At the PET-MAD-S 1.6 (machine-learned potential) level, monoclinic ordered Sr₀.₂₅Ca₀.₇₅ZrO₃ (#6) shows a ΔH_mix relative to SrZrO₃ (Pnma) and CaZrO₃ (Pnma) of 6.857 meV per atom.